According to rev-vdW-DF2, [CH₃][N]1[Si]2[N]([CH₃])[C]12[CH₃]* → cyclo[C(CH₃)N(CH₃)SiN(CH₃)]* on cobalt (0001) (remark: an earlier saddle may be higher; further bonds break past the saddle) has a breaking Si-C bond distance at the TS of 2.57 angstrom, a magnitude of the TS imaginary frequency with the slab atoms held fixed of 135 cm⁻¹, a net atomic Bader charges summed over the adsorbate in the transition state of -0.21 e and a zero-point energy correction to the forward activation energy of -0.03 eV.
According to r²SCAN on r²SCAN+rVV10 geometries, a surface Ti atom (bonded to 8 Si, and to O of the adsorbate; 0.1 Å above the adsorbate-free surface's top heavy atom; one of 2 alike) beside intact adsorbed Ti(OiPr)4 on clean (001)-oriented C54 TiSi₂ surface (adsorbate coverage of 0.64 per nm²) (remark: the thin slab distorts; the surface is metastable, as it has a lower form) has a Ti Bader charge (ground state) of 1.44 e and a final-state partial charge on Ti from Bader analysis, including the charge of the core hole of 1.03 e.